DFT results

SevenNet-l3i5+D3(BJ) (machine-learned potential) predicts that Cu2GaBTe4 (I-4) (-0.5% uniaxial strain along [100]) has a strain energy of 0.078 meV atom⁻¹ and a uniaxial stress (tension positive) of -0.197 GPa. PET-OMat-S (machine-learned potential) predicts that wolframite-type VInO$_4$ (+1.5% biaxial strain in the (100) plane) has a strain energy of 3.673 meV atom⁻¹ and a mean in-plane stress (negative in compression) of 3.384 GPa. PBEsol gives Cd$_4$ZnS$_2$Se$_3$ (R3m, #160) (+2% biaxial strain in the (0001) plane, other dimensions held) a strain energy of 7.587 meV atom⁻¹ and a mean in-plane stress (negative in compression) of 2.285 GPa. r2SCAN+D4 gives Al$_2$In$_3$AsSb$_4$ (R3m, #160) (-1% biaxial strain in the (0001) plane) a strain energy of 2.172 meV atom⁻¹ and a mean in-plane stress (negative in compression) of -1.137 GPa.